According to r2SCAN+rVV10//rev-vdW-DF2, H transfer from adsorbed Si<sub>3</sub>H<sub>8</sub> to the surface, leaving adsorbed SiH<sub>3</sub>SiH<sub>2</sub>SiH<sub>2</sub>, on Si-terminated C54-TiSi<sub>2</sub>(111) already bearing 10.3 CH<sub>3</sub> per square nanometer (A = 1.36 nm²) (remark: the same calculation in rev-vdW-DF2 missed its lab check on clean surfaces' barriers; the layer has a lower arrangement that the search missed; the surface itself rearranges; the layer rearranges into a lower form than its reference; may include a further rebuilding of the surface; the barrier may be too low, as DFT didn't follow the whole path) has an energy of the activated complex relative to the reactant in the gas phase of 1.34 eV.

According to ωB97M-V/SMD//B3LYP-D4, the aqueous Sn(OH)F<sub>2</sub>-OSn(OH)<sub>3</sub> + H<sub>2</sub>O<sub>2</sub> reaction (Sn–O cleaved, etchant O–O bond preserved, SnO<sub>2</sub> cluster model) (3 extra explicit H2O, [etchant] = 1 M, incoming ligand coordinates to the metal first) (remark: this method missed its lab check; includes the metal's uptake of water; the metal may hold too few waters; forms with a further bridge, which can be much lower, were left out) has an electronic energy of the pre-reaction complex with respect to the separated reactants of -199.7 kJ/mol, an electronic energy of the Sn–O bond-forming first transition state with respect to the separated reactants of -174.8 kJ/mol, an INT electronic energy vs. separated reactants (non-water ligand added to metal, target bond unbroken) of -203.2 kJ/mol and an electronic energy of the product complex relative to the isolated reactants of -178.1 kJ/mol.

At the r2SCAN+rVV10 level, wz-ZnS with a cation-site Mg concentration of 16.7% (no applied stress, one SQS realization with cell contents Zn<sub>40</sub>Mg<sub>8</sub>S<sub>48</sub>) (remark: not checked against measurements) shows an electromechanical coupling coefficient k_t² of 0.8 %.

At the r2SCAN+rVV10 level, the etch reaction InF3(s) + en(g) → InF3(en)(g) (en = ethylenediamine) of InF<sub>3</sub> (bulk) (R-3c) shows an overall reaction energy per atom removed of 1.37 eV.